Computed values

Q: What does r2SCAN meta-GGA give for Mg2N3O2Ti3 (I4/mmm, tetragonal)?
A: The density is 4.66 g/cm³, the energy above competing phases is 46 meV/atom, the cohesive energy is 6.06 eV/atom and the states at Fermi level is 0.24 per eV per atom.

Task: estimate the r2SCAN meta-GGA result for Rb3Ac2AuS4 (P21/c).
Answer: density 4.98 g/cm³, energy above competing phases 23 meV/atom and cohesive energy 4.23 eV/atom